Q: What does optB86b-vdW give for 5L WSe₂ (AbA BcB AbA BaB AcA) (anion positions in capital letters, lowest atomic plane first) (remark: not checked against measurements; sensitive to the choice of valence shells)?
A: The interlayer binding energy (per interface) is 24.98 meV/Å².